TaCuF8 [Cmcm] / r2SCAN+rVV10 / density 4.92 g cm⁻³ / E_compound − E_competing phases 35 meV atom⁻¹ / cohesive energy (E_coh) 4.69 eV/atom
Cr2MnAs2 [C2/m] / r2SCAN+rVV10 / density 6.38 g cm⁻³ / cohesive energy (E_coh) 3.72 eV/atom / density of states at the Fermi level 0.507 per eV per atom
MnNbC [P4/nmm] / DFT-PBEsol / density 7.81 g cm⁻³ / E_compound − E_competing phases 108 meV atom⁻¹ / density of states at the Fermi level 0.74 per eV per atom
Rh2MgCaO5 [P2_1/m] / DFT (r2SCAN) / density 6.10 g cm⁻³ / E_compound − E_competing phases 39 meV atom⁻¹ / cohesive energy (E_coh) 5.12 eV/atom
Zn2GeO3 [Fm-3c] / DFT (r2SCAN) / density 5.35 g cm⁻³ / E_compound − E_competing phases 150 meV atom⁻¹ / cohesive energy (E_coh) 3.98 eV/atom
SrBa2Ge2 [Pnma] / DFT (r2SCAN) / density 4.77 g cm⁻³ / E_compound − E_competing phases 41 meV atom⁻¹ / cohesive energy (E_coh) 3.37 eV/atom
AlGdO2 [P2_1/c] / DFT (r2SCAN) / density 7.08 g cm⁻³ / E_compound − E_competing phases 85 meV atom⁻¹ / cohesive energy (E_coh) 6.34 eV/atom / density of states at the Fermi level 0.04 per eV per atom
HfY2CaSe6 [C2/c] / DFT (r2SCAN) / density 5.05 g cm⁻³ / E_compound − E_competing phases 14 meV atom⁻¹ / cohesive energy (E_coh) 5.20 eV/atom
V2SnLi2O6 [Pnma] / r2SCAN+U / density 4.92 g cm⁻³ / E_compound − E_competing phases 27 meV atom⁻¹
MnAl3Ge [Cm] / DFT (r2SCAN) / density 4.56 g cm⁻³ / E_compound − E_competing phases 154 meV atom⁻¹ / cohesive energy (E_coh) 3.60 eV/atom / density of states at the Fermi level 0.37 per eV per atom
VSBr [Pmmn] / r2SCAN+rVV10 / density 4.05 g cm⁻³ / cohesive energy (E_coh) 4.32 eV/atom
Mo2SnSe5 [P2_1/c] / r2SCAN+rVV10 / density 6.45 g cm⁻³ / E_compound − E_competing phases 20 meV atom⁻¹ / cohesive energy (E_coh) 4.29 eV/atom
GaZnSe2 [Pm] / r2SCAN+rVV10 / density 5.15 g cm⁻³ / E_compound − E_competing phases 24 meV atom⁻¹ / cohesive energy (E_coh) 3.26 eV/atom
RhScB [P-62m] / DFT (r2SCAN) / density 6.82 g cm⁻³ / E_compound − E_competing phases 171 meV atom⁻¹ / cohesive energy (E_coh) 5.99 eV/atom / density of states at the Fermi level 0.29 per eV per atom
Ga2NiSb3 [P3m1] / r2SCAN+rVV10 / density 6.81 g cm⁻³ / E_compound − E_competing phases 79 meV atom⁻¹ / cohesive energy (E_coh) 3.38 eV/atom / density of states at the Fermi level 0.30 per eV per atom
RuSF2 [C2/m] / r2SCAN+rVV10 / density 4.73 g cm⁻³ / E_compound − E_competing phases 41 meV atom⁻¹ / cohesive energy (E_coh) 4.34 eV/atom